Computed values

initially unpassivated copper (111) surface with nitrogen adsorbed to an areal density of 4.6 atoms/nm², reaction N(g) → N(surface), A = 0.66 nm² per surface cell / RPBE//r²SCAN+rVV10 (remark: r2SCAN+rVV10 missed its lab check; a rebuilt layer, which a real surface needn't reach) / average reaction energy from zero to this coverage -3.42 eV
monoclinic InGaZnO4 (space group P2/m), native O interstitial (O_i), Ga and Zn ordered in rows, charge -1, spin 1/2, about Cs symmetry, nucleus: Zn with 5 O at 1.96 to 2.15 Å, 1.96 Å from the atom with the most spin, mean of 2 alike / PBEsol on HSE06 geometries (remark: this charge is never the stable one; the state is in doubt; the isotropic part lacks core polarization) / ⁶⁷Zn Fermi contact parameter a -15.6 MHz / axial component (A∥ − A_iso)/2 of the ⁶⁷Zn hyperfine tensor 0.67 MHz
clean W(110) surface, reaction HfI4 → HfI3* + I* at a full inhibitor layer of 3-hexyne (bound by hexyne → C6H9* + ½ H2; 3.4 per nm²), less one molecule per cell,, slab cell with a surface area of 1.48 nm² / rev-vdW-DF2//r²SCAN+rVV10 (remark: not checked against measurements) / reaction energy from the separated reactants to the adsorbed products -2.15 eV
Hf0.5Zr0.5O2 (Pbcn, SG 60) with cobalt at 3.12% of cation sites, charge neutrality being kept by oxygen vacancies at 1.56% of oxygen sites, cell and ions relaxed to zero stress, single Zr16Hf15CoO63 SQS cell / r²SCAN+rVV10 (remark: not checked against measurements) / relative energy with respect to the ferroelectric Pca2_1 phase 118.4 meV per formula unit
La/F co-substituted polar orthorhombic Hf0.5Zr0.5O2, La at 6.25% of the cation sublattice and F at 3.12% of the anion sublattice, fully relaxed, one Hf15Zr15La2O62F2 SQS, uniform switching through the tetragonal P4_2/nmc structure / r2SCAN (remark: not checked against measurements) / energy barrier to polarisation reversal, ΔEb 50.8 meV per formula unit / energy of the switched state referenced to the as-built state, dopants staying on the same sites 14.0 meV per formula unit / spontaneous polarisation along c, taken as half the switched charge 46.3 μC cm⁻²
CHNH adsorbed on N/Ti-terminated TiN(100) / RPBE//rev-vdW-DF2 (remark: the same calculation in rev-vdW-DF2 missed its lab check) / formation energy w.r.t. CH4(g) + NH3(g) + H2(g) 2.46 eV
dissociative electron attachment to gas-phase NbOCl yielding NbCl⁻ + O / PBE0-D3(BJ)//ωB97X-D3(BJ) (remark: not checked against measurements; a ground state's spin is unsure) / 0 K thermochemical threshold energy 6.18 eV
the gas-phase reaction WOCl4 + HF → WOFCl3 + HCl / PBE0-D3(BJ) (remark: not checked against measurements; the barrier from the reactants' complex may be much higher) / Δ‡H (one step, 298 K, from separated reactants) 24.4 kJ mol⁻¹ / Eyring activation entropy of one step at 298 K and 1 bar, with separated reactants as reference -142 J/(mol K)
surface reaction Al(acac)I(ads) → Al(acac)(ads) + I(ads) on IrAl(110) (Al/Ir-terminated), acac: acetylacetonate / rev-vdW-DF2 (remark: this method puts whole depositions too far uphill) / ΔE of reaction with adsorbates at infinite separation -0.29 eV
amorphous HfO2 with 6.7 OH per nm², reaction O-H* + Hf(NMe2)4 → O-Hf(NMe2)3* + HNMe2 (Hf(NMe2)4 = tetrakis(dimethylamido)hafnium) at a full inhibitor layer of acetylacetone (enol) (bound by Hacac + OH* → C5H7O2* + H2O; 3.3 per nm²), 1.19 nm² cell, gas at 10 Pa / transition-state theory on rev-vdW-DF2//r²SCAN+rVV10 (remark: not checked against measurements; a surface atom is drawn up, over an unknown barrier; from a constrained structure, not a true saddle; one patch of a glass that a learned potential made; the top may be a constrained point on the way into the layer; the true top may be higher; with estimated vibrations) / log₁₀ of the net reaction rate per surface site (s⁻¹) at 150 °C, side reactions ignored -24.6 / log₁₀ of the net reaction rate per surface site (s⁻¹) at 250 °C, side reactions ignored -20.9 / log₁₀ of the net reaction rate per surface site (s⁻¹) at 350 °C, side reactions ignored -18.4
gas-phase dissociative ionization e⁻ + SiCl3(dmp) → SiCl2(dmp) + Cl⁺ + 2 e⁻, dmp: 3-dimethylaminopropyl / B2GP-PLYP-D3(BJ)//ωB97X-D3(BJ) (remark: not checked against measurements) / 0 K thermochemical threshold energy 17.33 eV
clean Ru(0001) surface, HfCl4 adsorbed on a full inhibitor layer of trichloro(propyl)silane (bound by Si(nPr)Cl3 → SiC3H7Cl* + 2 Cl*; 1.3 per nm²), slab cell with a surface area of 1.57 nm² / transition-state theory on rev-vdW-DF2//r²SCAN+rVV10 (remark: not checked against measurements; the inhibitors move aside, over an unknown barrier; with estimated vibrations) / Arrhenius Ea for molecular desorption at 250 °C 1.93 eV / log10(k_des/s⁻¹) for molecular desorption at 150 °C -5.4 / log10(k_des/s⁻¹) for molecular desorption at 250 °C -1.0 / log10(k_des/s⁻¹) for molecular desorption at 350 °C 2.0
the gas-phase dissociation TeHBr → TeH + Br / PBE0-D3(BJ)//ωB97X-D3(BJ) (remark: not checked against measurements) / D_0 2.09 eV
AlN(10-10) (clean surface), surface Al atom (bonded to 3 N, and to N of the adsorbate; level with the adsorbate-free surface's top heavy atom) beside intact adsorbed NH3, adsorbed at a surface density of 1.08 × 10¹⁴ per cm² / HSE06 ΔSCF on r²SCAN+rVV10 geometries (remark: its lab check passed, but had no case like this) / Al 2p3/2 CLS relative to the substrate component 0.44 eV
single CH4 molecule on suspended graphene with a one-ring hexavacancy whose 6 edge carbons are substituted by oxygen, in the van der Waals well / r²SCAN+rVV10 / vertical distance from the center of mass (COM) to the sheet's midplane 2.14 Å / centre-of-mass distance from the centre of the defect measured parallel to the sheet 0.01 Å / Bader net charge Q_mol on the molecule 0.01 e / nearest H–O distance (H in the molecule, O in the sheet) 3.01 Å / longest C-H bond length in the molecule 1.091 Å / maximum atomic displacement in the sheet 0.01 Å
amorphous Al2O3 on amorphous InGa3Zn2O8, Al atom (bonded to 5 O at 1.80 to 1.97 Å; 0.1 Å into the amorphous Al2O3 from the interface) in a stack / HSE06 ΔSCF (remark: atoms' shifts narrowly missed their lab check; one small model of the interface; the frozen core made Al's shifts 12% off in test molecules) / Al 2p binding energy shift relative to the average inside the amorphous Al2O3 0.31 eV
amorphous multicomponent oxide with In, Ga and Zn cations in a mole ratio of 2:1:2, O atom (neighbours Zn at 1.95 Å (which has 4 O), Zn at 1.97 Å (5 O), Zn at 1.98 Å (3 O), In at 2.21 Å (4 O); 2.68 Å from the defect) at interstitial H (charge -1; as H on metal; nearest metals Zn at 1.6 Å, In at 2.0 Å, Zn at 2.8 Å, Zn at 3.5 Å and Zn at 3.6 Å) / r2SCAN (remark: such values missed their lab check; a learned potential made the glass; usually not the lowest form at this charge) / NQCC C_Q for ¹⁷O 3.10 MHz / EFG tensor asymmetry 0.60
diamond cubic Si (space group Fd-3m), Fe interstitial defect (Fe_i), overall spin moment 3 μB when the defect charge is +1, 2 μB when it is 0 / HISS (remark: this level is far from its measurements; from an extrapolated curve; such barriers missed their lab check, and real ones can be far lower) / classical hole trapping barrier from configuration-coordinate potential energy curves, defect charge 0 before capture 2.48 eV
beta-Si3N4, Sb atom occupying a N lattice site (Sb_N), on N bonded to 3 Si at 1.74 Å on average, magnetization 0 μB per cell at charge +2 and 1 μB per cell at charge +1, not the lowest-energy form at charge +2 / HISS (remark: it has rearranged away from the named sites; one charge is never the lowest (negative U); such values missed their lab check) / PL band width W(0 K) for electron capture by the +2 state 0.57 eV / full width at half maximum of the emission band at 0 K for hole capture at charge +1 0.60 eV
magnesium- and hafnium-codoped wurtzite GaN, with 16.7% and 16.7% of cation sites occupied, respectively, 0 GPa, one Ga32Mg8Hf8N48 quasirandom supercell, spatially uniform +P to −P switching through P6_3/mmc / r2SCAN (remark: the same calculation in r2SCAN+rVV10 missed its lab check; real films switch at far lower fields) / ideal coercive field from the steepest point of the switching energy profile, forward 22.5 MV/cm / theoretical intrinsic coercivity from the steepest slope of the polarization-reversal path, backward 23.4 MV/cm
ScF3(100) surface at a six-coordinate site, reaction Sc(CH3)3* → Sc vacancy + Sc(CH3)3(g) at a top Sc atom (originally bonded to 6 F), A = 1.62 nm² per surface cell / ωB97M-V//r²SCAN+rVV10 (remark: not checked against measurements; includes a rearrangement of the surface; the vacancy's form may be peculiar to r2SCAN+rVV10) / energy cost of releasing the etch product from the surface into the gas phase 3.97 eV
the transition state of the gas-phase addition WOCl4 + SiH4 → WH(SiH3O)Cl4, singlet path / ωB97X-D3(BJ) / bond-breaking Si···H distance 1.74 Å / order of the breaking silicon-hydrogen bond from Mayer analysis 0.38 / r(W–H) for the bond being formed 1.80 Å / W–H Mayer bond order (forming bond) 0.51 / r(Si–O) for the bond being formed 1.95 Å / Si–O Mayer bond order (forming bond) 0.52
the aqueous equilibrium [Ga(H2O)6]³⁺ + CH3S⁻ ⇌ [Ga(CH3S)(H2O)5]²⁺ + H2O, ligand, in any protonation state: methanethiolate / ωB97M-V/SMD//B3LYP-D4 with no outer waters (remark: this method missed its lab check; the method's mean absolute error on like measurements is 8.1 log units) / decadic logarithm of the complexation constant at 25 °C 21.6 / standard Gibbs free energy of reaction at 25 °C -123.5 kJ mol⁻¹
NiCp2 adsorbed on bare NiSi(010), in the setting Pnma, whose b is the shortest axis, coverage 0.89 per nm², intact / vdW-DF2 (remark: not checked against measurements; partly dissociated, with a bond stretched by over 18%; the thin slab distorts; the surface is metastable, as it has a lower form) / adsorbate binding energy Eb (more negative = stronger binding) -1.22 eV